Simulation summary

Sr3CaF8 in No. 139, bismuth at the calcium position, 1 out of 4 by DFT (PBEsol) → cell spin magnetic moment 1 μ_B, largest single-site spin moment (m_max) 0.317 μ_B
Pt6Ni5Al in No. 12, iridium at the platinum position (next to 1 Al, 7 Ni and 4 Pt), 16.7% Ir doping by OFR2 → DOS near EF (about ±0.4 eV) 1.240 states/eV per atom, spin polarisation near the Fermi level -26.84 %, cell spin magnetic moment 4.352 μ_B, largest single-site spin moment (m_max) 0.759 μ_B
Na6H2Cl3F in No. 8 by DFT (PBEsol) → electron band mass 0.48 m_e
(110) TiHfCN surface in No. 123, 6.6 Å thin film by DFT (PBEsol) → surface energy 1.8 J/m^2
Mo2W2ReS9Te in No. 8 by DFT (LDA) → calculated bandgap 0.0 eV
Nb3S in Pm-3n by DFT (PBEsol) → cell volume per atom 16 Å^3/atom
(0001) Pd2SnSe3 surface in No. 164, 15.0 Å thin film by DFT (PBEsol) → surface energy 0.4 J/m^2
Fe2Pd3Pt3 in No. 69 by GAM (remark: not the ground state) → magnetic moment 1.1 μ_B/atom